| Formula | Symmetry | Case | Method | Remark | Result |
|---|---|---|---|---|---|
| Pd3Ni3AgAu2In6 | R3, #146 | - | DFT-HSE06 | - | density of electronic states g(E) within roughly 0.4 eV on either side of the Fermi level 0.364 states/eV per atom; mixing energy relative to PdNiAuIn2 and PdNiAgIn2 in the P3m1 structure 1.023 meV per atom |
| SrEuAu2Zn4Ge2 | Amm2 | - | rev-vdW-DF2+U | - | density of electronic states g(E) within roughly 0.4 eV on either side of the Fermi level 0.325 states/eV per atom; spin polarization ratio near the Fermi energy 1.88 %; largest atomic spin magnetic moment 6.723 Bohr magnetons |
| Pd6Ag2B | Fm-3m, #225 | - | LAK | doubtful | density of electronic states g(E) within roughly 0.4 eV on either side of the Fermi level 0.387 states/eV per atom |
| Si2CGe | Pmm2, #25 | - | DFT-HSE06 | - | density of electronic states g(E) within roughly 0.4 eV on either side of the Fermi level 0.054 states/eV per atom |
| Ru3GaAl2 | Cmmm | neutral Ga-on-Al antisite, 24-atom cell | v2-sregTM | - | density of electronic states g(E) within roughly 0.4 eV on either side of the Fermi level 0.762 states/eV per atom |
| W3MoRu12 | Pmm2 | - | rev-vdW-DF2 | - | density of electronic states g(E) within roughly 0.4 eV on either side of the Fermi level 0.997 states/eV per atom |
| Y3NiAl3Ge2 | P31m, #157 | - | r2SCAN+SOC | - | density of electronic states g(E) within roughly 0.4 eV on either side of the Fermi level 0.431 states/eV per atom |
| Sr2Pd3InGe4 | P-4m2 | - | DFT-r2SCAN | - | density of electronic states g(E) within roughly 0.4 eV on either side of the Fermi level 0.404 states/eV per atom |
| Ti4Ta3NbC8 | C2/m, #12 | P substituting for C (site 2 of 4), doped with 6.25% phosphorus | SCAN+rVV10 | - | density of electronic states g(E) within roughly 0.4 eV on either side of the Fermi level 0.310 states/eV per atom |
| β-Ti3Au | Pm-3n, #223 | - | DFT-HSE06 | - | density of electronic states g(E) within roughly 0.4 eV on either side of the Fermi level 0.658 states/eV per atom |
| Ca2Y4Ag3 | Amm2 | - | r2SCAN+rVV10 | - | density of electronic states g(E) within roughly 0.4 eV on either side of the Fermi level 0.881 states/eV per atom |
| Sr2CaIr | Pnma, #62 | - | DFT-HSE06 | - | density of electronic states g(E) within roughly 0.4 eV on either side of the Fermi level 0.424 states/eV per atom |
| Nb6MoCr | I4/mmm | Cu substituting for Cr, 1 in 4 | r2SCAN+rVV10 | - | density of electronic states g(E) within roughly 0.4 eV on either side of the Fermi level 0.995 states/eV per atom |
| K2TiRuO6 | Fm-3m, #225 | - | GAM | - | density of electronic states g(E) within roughly 0.4 eV on either side of the Fermi level 0.451 states/eV per atom |
| ScPtO4 | P-1 | - | DFT-PBEsol | - | density of electronic states g(E) within roughly 0.4 eV on either side of the Fermi level 0.505 states/eV per atom |
| NiAu4Ag | P4/mmm, #123 | - | optPBE-vdW | - | density of electronic states g(E) within roughly 0.4 eV on either side of the Fermi level 0.693 states/eV per atom |